| Formula | Symmetry | System | Theory | Result |
|---|---|---|---|---|
| wurtsalt ZnZrN2 | P3m1 | - | r²SCAN | r²SCAN adhesion energy per unit area on silver (111) 0.89 J/m²; r²SCAN-calculated excess energy per unit area of the interface with Ag(111) 1.62 J/m²; W_ad/W_coh with Ag(111) (r2SCAN) 0.49 |
| BaCdO2 | P3121 | partner: Ag(111), face: (0 1 2) | r²SCAN | r²SCAN adhesion energy per unit area on silver (111) 0.71 J/m² |